Calculated properties

crystal  symmetry  theory  real part ε1 of the complex permittivity for 633 nm light  ε″(633 nm)
Ba2PdAgAl6  #166  r²SCAN  2.0  24
TaPd2Se3  #11  r2SCAN+rVV10  9.2  11
Y2In9Sn  #123  r²SCAN  -29  26
ordered YIn0.5Ga0.5  #123  r²SCAN  0.46  21
Sc5MoRu6  Immm  r²SCAN  4.5  24
Rh3SnB  #127  r²SCAN  2.7  31
Ni5Al3Ge2  Cmcm  r²SCAN  -0.30  13
Ca3Pd20Si6  #225  r²SCAN  -6.7  14
GeP3  #166  r²SCAN  11  9.5
Sr2C2I  #2  r2SCAN+rVV10  2.0  3.5
Ag5Au5Al2  #12  r²SCAN  -16  9.1
Y4Rh2InGe4  #12  r²SCAN  4.9  19
TmPt2Si  #62  r²SCAN  7.6  21
Rh3H8  #221  r²SCAN  -5.7  11
Ca2Pd5InAl2  P4/mbm  r²SCAN  -11  12
ScCu2Ga3  #71  r²SCAN  -5.9  29
BaMgAu4Zn2  R-3m  r²SCAN  -16  13
Pd8AuBi2  #12  r²SCAN  -7.2  21
Lu3Pt4  R-3  r²SCAN  -2.2  18
Ti2RhSi2  #12  r²SCAN  2.3  22
ErSb  #221  r2SCAN+rVV10  4.1  5.4
ScTiRh6  #123  r²SCAN  -9.8  31
Ba2Ag6Zn3  #189  r²SCAN  -15  20
CrMnFeAs  #216  r²SCAN  16  31